Calculated properties

Formula & Space group & System & Method & Result \\
\hline
SnPtSe₄ & P2₁/m, no. 11 & - & DFT (LDA) & volume 23 Å³/atom \\
SnSiO4 & I41md & +1% uniaxial strain along [001], other dimensions held & PBE+D3(BJ) & mean electron mass 0.25 m_e \\
KGdW2O8 & C2/c & - & PBE+U & volume 14 Å³/atom \\
Li6CoBi2 & P-62m & - & PET-OMat-S (machine-learned potential) & bulk modulus 25 GPa \\